Computed values

crystal & system & method & d(Co–Cl) for the bond broken by the reaction [angstrom] & Mayer bond order of the Co–Cl bond broken in the reaction & d(Al–H) for the bond broken by the reaction [angstrom] & Mayer bond order of the Al–H bond broken in the reaction & Co-H internuclear distance for the bond formed in going from reactants to products [angstrom] & Mayer bond order of the Co–H bond formed in the reaction \\
\hline
an intermediate of the gas-phase ligand exchange CoCl2 + AlH(CH3)2 → CoHCl + Al(CH3)2Cl & quartet, with both the old and the new bonds & ωB97X-D3(BJ) & 2.29 & 0.62 & 1.75 & 0.44 & 1.68 & 0.53 \\